| Crystal | Symmetry | System | Method | Remark | Result |
|---|---|---|---|---|---|
| CaIrO3 (calcium iridate) | P6_322, hexagonal | vanadium replacing Ir, 1/6 substitution | LDA | doubtful: it includes the strain energy of another functional's geometry | substitution energy -6.0 eV |
| L10 CoPt | P4/mmm | Sc substituting for Pt, 1 in 16 | r²SCAN | - | density of states within about 0.4 eV of the Fermi level 0.846 states/eV per atom; spin polarisation near the Fermi level -64.82 %; net spin moment of the cell 35.94 μB; largest spin moment on one atom 2.081 μB |